First-principles data

We ran DD-PBE0 on HSE06 geometries on vanadium replacing Mg in cubic MgO (Fm-3m) (charge +1, spin 1, about D4h symmetry, nucleus: Mg with 6 O at 2.08 to 2.13 Å, 3.0 Å from the atom with the most spin, mean of 8 alike) and found that its C<sub>Q</sub>(²⁵Mg) is 0.87 MHz and its Voronoi spin population of the atom is 0.001 electrons. When cleavage fracture on a (111) plane decorated with W_Co substitutional defects in cubic CoSi<sub>2</sub> (Fm-3m) (fluorite-type structure, 2.05 W per nm² (1 per 4 primitive surface cells), charge-neutral cell, cleaved between atomic planes 1.53 Å apart, Si-terminated on both sides) is calculated with r²SCAN+rVV10 on r²SCAN geometries (remark: not checked against measurements), the rigid ΔW<sub>sep</sub> per W atom (doped minus pure crystal) is -0.32 eV, the critical stress σ<sub>c</sub> for rigid cleavage, estimated at the r²SCAN peak-stress opening is 30.4 GPa and the relative change in peak traction compared with the pure crystal, estimated at the r2SCAN peak opening is -4.5 %. We ran ωB97M-V//ωB97X-D3(BJ) on the ligand-exchange reaction SiH<sub>2</sub>Cl<sub>2</sub> + Si(CH<sub>3</sub>)<sub>3</sub>[N(CH<sub>3</sub>)<sub>2</sub>] → SiHCl<sub>2</sub>N(CH<sub>3</sub>)<sub>2</sub> + SiH(CH<sub>3</sub>)<sub>3</sub> in the gas phase (remark: not checked against measurements) and found that its enthalpy of reaction at 298 K is -20.1 kJ mol⁻¹, its free enthalpy of reaction Δ<sub>r</sub>G at 100 °C and 1 bar is -21.0 kJ mol⁻¹, its free enthalpy of reaction Δ<sub>r</sub>G at 200 °C and 1 bar is -21.2 kJ mol⁻¹, its free enthalpy of reaction Δ<sub>r</sub>G at 300 °C and 1 bar is -21.4 kJ mol⁻¹ and its free enthalpy of reaction Δ<sub>r</sub>G at 400 °C and 1 bar is -21.5 kJ mol⁻¹. When a bilayer of GaSe-type GaInSe2 (Se-Ga-In-Se from the bottom) on ZrSe2 in AbC AccA stacking (stacking notation starts at the bottom, capitals mark anions, common in-plane lattice imposed on the layers) is calculated with LDA (remark: not checked against measurements), the valence-band maximum (VBM) vs. vacuum above the slab is -6.021 eV and the CBM vs. vacuum (top surface) is -5.591 eV. When polar orthorhombic (Pca21) Hf0.5Zr0.5O2 with N on 3.12% of the anion sites and compensating vacancies on 1.56% of the O sites ((111) film at +2% biaxial strain, one quasi-random Hf16Zr16O61N2 cell, single domain, axis 1 the long one and 3 along the polarization as counted from fluorite) is calculated with PBEsol (remark: not checked against measurements), the effective thin-film piezoelectric coefficient d<sub>33</sub>,f (substrate-clamped, along the surface normal) is -0.42 pm/V. We ran rev-vdW-DF2//r²SCAN+rVV10 on the etch step *AlF2 + HF(g) → *AlF2-F + H (on 1 O) (HF splitting its H-F bond) on a-Al<sub>2</sub>O<sub>3</sub> with F at an areal density of 7.2 × 10¹⁴ cm⁻² (Al site starting with two Al–F bonds (1.65, 1.72 Å) and two Al–O bonds (1.79, 1.82 Å), 1.11 nm² periodic cell) (remark: not checked against measurements; one patch of a glass that a learned potential made; one site of one small amorphous model; the surface is metastable, as it has a lower form) and found that its ΔE<sub>ads</sub> prior to reaction (< 0 when bound) is -0.92 eV and its reaction energy from separated reactants to product is -0.91 eV. We ran HSE06 on Ga_Hf point defect close to the interface of amorphous HfO<sub>2</sub> on amorphous InGaZnO<sub>4</sub> (interface 2, depth 0.6 Å into a-HfO<sub>2</sub>, 8 oxygen neighbors) (remark: one site in one model; involves a charge at which the stack's own anions bond to each other; this method missed its lab check) and found that its thermodynamic charge-state transition energy (+1/-1) measured from the valence band top of amorphous InGaZnO<sub>4</sub> is 1.58 eV, its E<sub>C</sub> − E<sub>t</sub> (+1/-1, a-InGaZnO<sub>4</sub>) is 1.04 eV, its thermodynamic charge-state transition energy (+1/-1) measured from the valence band top of amorphous HfO<sub>2</sub> is 1.07 eV and its E<sub>C</sub> − E<sub>t</sub> (+1/-1, a-HfO<sub>2</sub>) is 4.49 eV. We ran HSE06//r²SCAN+rVV10 on Si(111)(2×2) + 1.3 I/nm², adsorbed on the bare adatom–rest-atom surface (simulation cell with a 1.53 nm² cross-section parallel to the surface) (remark: a rebuilt layer, which a real surface needn't reach; r2SCAN+rVV10 missed its lab check on level shifts) and found that its E<sub>HOMO</sub> of the slab's top half (vs. vacuum level) is -4.96 eV and its lowest unoccupied eigenvalue of the upper half of the slab, aligned to the vacuum level is -4.42 eV. When Al on Sc's site next to a vacancy of O in cubic Sc2O3 (Ia-3) (charge +1, C1 symmetry, atom: the defect's Al, with 5 O as neighbours) is calculated with PBEsol at r²SCAN's lattice, the Einstein wavenumber ν̃_E in the stiffest direction with the remaining atoms held fixed is 412 cm⁻¹. When Rh replacing In (Rh<sub>In</sub>) in cubic InP (F-43m) (spin-polarized, total moment 0 μB at charge state +2 and 1 μB at charge state +1) is calculated with HISS + one-dimensional multiphonon theory with HSE06 coupling (remark: such values missed their lab check badly, and real capture can be far faster), the direct multiphonon hole capture cross-section at 300 K, charge state +1 is 1.1e-15 cm². We ran HSE06 on Al on Hf's site next to interstitial Cu in monoclinic HfO2 (P21/c) (in its lowest form at each charge) (remark: the supercell may bias an open shell's anisotropy; not checked against measurements) and found that its min eig(P<sub>ij</sub>), elastic dipole tensor, q = +1, E<sub>F</sub> − E<sub>VBM</sub> = 0 (positive for expansion) is -7.0 eV, its intermediate principal double-force moment of the defect (elastic dipole, positive = expansive), charge +1, Fermi level at the top of the valence band is 2.9 eV and its highest principal component of the elastic dipole tensor, P<sub>max</sub> (charge state +1, Fermi level at the valence band maximum, positive for expansion of the host) is 4.4 eV. We ran LDA on polar orthorhombic (Pca21) ZrO2 with In on 6.25% of the cation sites and compensating vacancies on 1.56% of the O sites ((111) film at 0% biaxial strain, one quasi-random Zr30In2O63 cell, lowest unconstrained path found for polarization reversal in 32 formula units) (remark: not checked against measurements) and found that its switching barrier E<sub>b</sub> is 23.8 meV per formula unit.